Computed values

| Compound | Functional | Remark | Harmonic free energy of adsorption at 10 Pa (200 °C) [eV] | Harmonic free energy of adsorption at 10 Pa (300 °C) [eV] | Harmonic free energy of adsorption at 10 Pa (400 °C) [eV] |
|---|---|---|---|---|---|
| HCHO adsorbed on the Co/Si-terminated CoSi<sub>2</sub>(110) surface | RPBE//rev-vdW-DF2 | the same calculation in rev-vdW-DF2 missed its lab check on binding energies | -0.01 | 0.24 | 0.50 |